Q: What does HSE06 on r²SCAN geometries give for an In atom (neighbours O at 2.11, 2.12, 2.15, 2.16 and 2.21 Å; nearest metal Ga at 3.00 Å; 5.48 Å from the defect) at an O vacancy holding one H (charge 0; as H on metal; the missing O was bonded to 2 In and 1 Zn; nearest metals In at 1.6 Å, Zn at 2.4 Å, In at 2.4 Å, Ga at 3.0 Å and In at 3.7 Å) in amorphous InGaZnO4 of low density (4.75 g/cm³) (remark: a learned potential made the glass; it may ionize in a larger cell; this form is never the stable one in HSE06)?
A: The net s spin on the atom (in its PAW sphere) is 0.005 electrons, the net p spin on the atom (in its PAW sphere) is 0.002 electrons and the net d spin on the atom (in its PAW sphere) is 0.001 electrons.